gaseous MgBr(OH), name: bromo(hydroxo)magnesium by binary-encounter-Bethe (BEB) theory on Hartree-Fock orbitals with an ωB97M-V threshold (remark: not checked against measurements) → peak total electron-impact ionization cross section 8.49 Å², electron energy at the peak of the ionization cross section 64 eV
gaseous W(CO)2(NO), name: dicarbonyl(nitrosyl)tungsten by binary-encounter-Bethe (BEB) theory on Hartree-Fock orbitals with an ωB97M-V threshold (remark: not checked against measurements; Hartree-Fock's electronic state may differ from DFT's) → peak total electron-impact ionization cross section 13.3 Å², electron energy at the peak of the ionization cross section 85 eV
gaseous ReO2, name: rhenium dioxide by binary-encounter-Bethe (BEB) theory on Hartree-Fock orbitals with an ωB97M-V threshold (remark: not checked against measurements; Hartree-Fock's electronic state may differ from DFT's) → peak total electron-impact ionization cross section 6.78 Å², electron energy at the peak of the ionization cross section 91 eV
gaseous Ta(SiMe3)F4, name: tetrafluoro(trimethylsilyl)tantalum by binary-encounter-Bethe (BEB) theory on Hartree-Fock orbitals with an ωB97M-V threshold (remark: not checked against measurements; Hartree-Fock's electronic state may differ from DFT's) → peak total electron-impact ionization cross section 18.1 Å², electron energy at the peak of the ionization cross section 88 eV
gaseous Mo(CO)2(CNMe), name: dicarbonyl(methyl isocyanide)molybdenum by binary-encounter-Bethe (BEB) theory on Hartree-Fock orbitals with an ωB97M-V threshold (remark: not checked against measurements; Hartree-Fock's electronic state may differ from DFT's) → peak total electron-impact ionization cross section 18.6 Å², electron energy at the peak of the ionization cross section 77 eV
gaseous AlCl3(py), name: trichloro(pyridine)aluminium by binary-encounter-Bethe (BEB) theory on Hartree-Fock orbitals with an ωB97M-V threshold (remark: not checked against measurements) → peak total electron-impact ionization cross section 22.6 Å², electron energy at the peak of the ionization cross section 74 eV
gaseous HCOOH, name: formic acid by binary-encounter-Bethe (BEB) theory on Hartree-Fock orbitals with an ωB97M-V threshold → peak total electron-impact ionization cross section 4.90 Å²
gaseous BHEt2, name: diethylborane by binary-encounter-Bethe (BEB) theory on Hartree-Fock orbitals with an ωB97M-V threshold (remark: not checked against measurements) → peak total electron-impact ionization cross section 13.4 Å², electron energy at the peak of the ionization cross section 74 eV
gaseous Nb(O)Me2, name: dimethyloxoniobium by binary-encounter-Bethe (BEB) theory on Hartree-Fock orbitals with an ωB97M-V threshold (remark: not checked against measurements; Hartree-Fock's electronic state may differ from DFT's) → peak total electron-impact ionization cross section 12.0 Å², electron energy at the peak of the ionization cross section 76 eV
gaseous MoFCl5, name: pentachlorofluoromolybdenum by binary-encounter-Bethe (BEB) theory on Hartree-Fock orbitals with an ωB97M-V threshold (remark: not checked against measurements; Hartree-Fock's electronic state may differ from DFT's) → peak total electron-impact ionization cross section 18.7 Å², electron energy at the peak of the ionization cross section 78 eV
gaseous SiH(OSiH3), name: hydrido(siloxo)silicon by binary-encounter-Bethe (BEB) theory on Hartree-Fock orbitals with an ωB97M-V threshold (remark: not checked against measurements) → peak total electron-impact ionization cross section 9.00 Å², electron energy at the peak of the ionization cross section 66 eV
gaseous HfF4(py), name: tetrafluoro(pyridine)hafnium by binary-encounter-Bethe (BEB) theory on Hartree-Fock orbitals with an ωB97M-V threshold (remark: not checked against measurements; Hartree-Fock's electronic state may differ from DFT's) → peak total electron-impact ionization cross section 17.2 Å², electron energy at the peak of the ionization cross section 98 eV